DFT results

Cu2SnCl6 (#148), 2D sheet, 2-layer by r2SCAN+rVV10 => ionization energy 6.03 eV
TiCr2O6 (#162) by r2SCAN => density of states within about 0.4 eV of the Fermi level 0.397 states/eV per atom, spin polarisation near the Fermi level 100 %, largest spin moment on one atom 2.177 μB